According to r²SCAN+rVV10, the band of the B-O stretch of OH bonded to B and Hf (mixed with the Si-O stretch of O bonded to B and Si; one mode per cell) at the reacting site after the step B-O-H* + HfCl4 → B-O-HfCl3* + HCl (earlier: BCl3 binds at O-H and loses Cl as HCl, then H2O replaces the grafted group's Cl with OH, releasing HCl (twice)) on alpha-cristobalite SiO₂ (101) surface carrying 4.9 × 10¹⁴ single silanols/cm² (1.6 nm² surface cell) (remark: the product may have lower forms) has a mean length of the bonds involved in the stretch of 1.412 Å, a Cartesian interatomic force constant along the bond of 21.0 eV/Å² and a contrib. of named motion to band of 24 %.
At the rev-vdW-DF2 level, the band of the symmetric Si-N stretch of N bonded to Hf and two Si (one mode per cell) at the reacting site after the step N-HfCl(NH2)2* + NH3 → N-Hf(NH2)3* + HCl (earlier: HfCl4 binds at N-H and loses Cl as HCl, then NH3 replaces the grafted group's Cl with NH2, releasing HCl (twice)) on β-Si3N4(0001) with 6.0 NH2 and 6.0 NH per nm² (1.5 nm² cell) (remark: the product may have lower forms) shows a mean length of the bonds involved in the stretch of 1.704 Å.
According to DFT-PBEsol, the band of the O-H stretch of hydrogen-bonded OH bonded to Ga and In (one mode per cell) at the reacting site after the step O-AlCl2* + H2O → O-AlCl(OH)* + HCl (earlier: AlCl3 monomer binds at O-H and loses Cl as HCl) on amorphous InGaZnO4 with 6.9 OH per nm² (1.2 nm² cell) (remark: one small patch, and a learned potential made the glass; the product may have lower forms) has a mean length of the bonds involved in the stretch of 1.008 Å.
According to r²SCAN+rVV10, the band of the C-H stretch of CH bonded to two C and Ru (the higher in wavenumber of 2 such; 6 modes per cell) at the reacting site after the step Ru(EtCp)2 → C14H17Ru* + H* (Ru(EtCp)2 dissociates at a C-H bond of an ethyl's CH3) on pristine Ir(111) slab (1.0 nm² surface cell) (remark: the product may have lower forms) has a mean length of the bonds involved in the stretch of 1.081 Å and a Cartesian interatomic force constant along the bond of 33.7 eV/Å².
At the DFT-PBEsol level, the band of the C-O stretch of O bonded to C and W (mixed with the umbrella of CH3 bonded to C; the lower in wavenumber of 2 such; 2 modes per cell) at the reacting site after the step Ru(dmbd)(CO)3 → Ru(dmbd)(CO)2* + CO* (dmbd = 2,3-dimethylbutadiene) on pristine W(110) slab (1.1 nm² surface cell) (remark: the product may have lower forms) shows a mean length of the bonds involved in the stretch of 1.274 Å.
According to r²SCAN+rVV10, the band of the symmetric Mo-O stretch of O bonded to Cu and Mo (one mode per cell) at the reacting site after the step MoO2Cl2 → MoO2Cl* + Cl* on bare Cu(111) (0.9 nm² cell) (remark: the product may have lower forms) has a mean length of the bonds involved in the stretch of 1.734 Å and a Cartesian interatomic force constant along the bond of 36.2 eV/Å².
At the rev-vdW-DF2 level, the band of the antisymmetric C-H stretch of CH3 bonded to Si (6 modes per cell) at the reacting site before the step O-SiMe3* + AlMe3 → O-AlMe2* + SiMe4 (earlier: SiMe3(NMe2) binds at O-H and loses NMe2 as HNMe2) on OH-terminated α-Al₂O₃(0001) with 15.3 bridging OH nm⁻² (1.4 nm² surface cell) shows a mean length of the bonds involved in the stretch of 1.104 Å.
At the r²SCAN+rVV10 level, the band of the O-H stretch of OH bonded to Hf and Zr (one mode per cell) at the reacting site after the step O-HfCl3* + H2O → O-HfCl2(OH)* + HCl (earlier: HfCl4 binds at O-H and loses Cl as HCl) on hydroxylated monoclinic ZrO2(-111), with 4.5 bridging OH per nm² (1.3 nm² cell) (remark: the product may have lower forms) shows a mean length of the bonds involved in the stretch of 0.966 Å and a Cartesian interatomic force constant along the bond of 47.4 eV/Å².
According to rev-vdW-DF2, the band of the Si-Si stretch of SiH3 bonded to Si (mixed with the Si-Si stretch of SiH2 bonded to two Si; motion of the slab's own bonds; one mode per cell) at the reacting site after the step Si2H6(g) → Si2H5* + H* (at two neighbouring top atoms (bare Si and bare Si)) on otherwise H-covered Si(111) (1.2 nm² cell) (remark: the product may have lower forms) has a mean length of the bonds involved in the stretch of 2.349 Å.
According to rev-vdW-DF2, the band of the Zn-S stretch of SH bonded to Zn (one mode per cell) at the reacting site before the step S-H* + MoO2Cl2 → S-MoO2Cl* + HCl on (110) face of zinc-blende ZnS covered with one H₂S per outermost zinc atom, with one in three molecules dissociated into SH and H (1.2 nm² surface cell) has a mean length of the bonds involved in the stretch of 2.296 Å.
At the r²SCAN+rVV10 level, the band of the O-H stretch of hydrogen-bonded OH bonded to two Hf (one mode per cell) at the reacting site before the step O-H* + HfCl4 → O-HfCl3* + HCl on amorphous HfO2 with 6.7 OH per nm² (1.2 nm² cell) (remark: one small patch, and a learned potential made the glass) shows a mean length of the bonds involved in the stretch of 0.978 Å, a Cartesian interatomic force constant along the bond of 43.0 eV/Å² and a H···O hydrogen-bond length of 2.18 Å.
According to DFT-PBEsol, the band of the symmetric Co-O stretch of O bonded to three Co and Mo (mixed with the Mo-O stretch of O bonded to three Co and Mo; one mode per cell) at the reacting site after the step MoOCl4 → MoOCl3* + Cl* on bare Co(0001) (0.8 nm² cell) (remark: the product may have lower forms) has a mean length of the bonds involved in the stretch of 2.141 Å.
According to r²SCAN+rVV10, the band of the C-H stretch of CH3 bonded to three Mo (the 3rd highest in wavenumber of 3 such; one mode per cell) at the reacting site after the step InMe3 → InMe2* + Me* on pristine Mo(110) slab (1.1 nm² surface cell) (remark: the product may have lower forms) has a mean length of the bonds involved in the stretch of 1.128 Å and a Cartesian interatomic force constant along the bond of 21.3 eV/Å².
According to rev-vdW-DF2, the band of the Ti-O stretch of O bonded to Hf and two Ti (mixed with the symmetric Hf-O stretch of O bonded to Hf and two Ti; one mode per cell) at the reacting site after the step HfCl4 → HfCl3* + Cl* on bare (101) facet of anatase-phase TiO₂ (1.2 nm² surface cell) (remark: the product may have lower forms) has a mean length of the bonds involved in the stretch of 1.907 Å.